1. InGeAlTe3 in P3m1: DFT (PBEsol) incompressibility 43 GPa
2. B20 MnSi in P213, +1.5% biaxial strain in the (001) plane: DFT-LDA calculated bandgap 0.0 eV [observed: unstrained MnSi (P213): band gap 0 eV (a metal, no gap)]